DFT results

1. PtSeS (P3m1): SCAN+rVV10 volume 20 Å³ per atom
2. ordered CdS0.75Se0.25 (Cm, #8): Stillinger-Weber (force field) volume 26 Å³ per atom